PbGeI₄ (space group C2/m), freestanding sheet, 3-layer slab
functional: HISS+SOC
ionization potential (IP): 6.64 eV

Cd₃Mg₂Te₅ (space group C2), (100) surface plane, 20.4 Å slab
functional: r²SCAN
ionization potential (IP): 5.48 eV